Ca₂NiSn₃ (space group Cm); DFT-r2SCAN; resistivity–mean free path product along the worst axis: 22.8 ×10⁻¹⁶ Ω m²
Y₂RhZn₃ (space group Cm); DFT-r2SCAN; resistivity–mean free path product along the worst axis: 27.8 ×10⁻¹⁶ Ω m²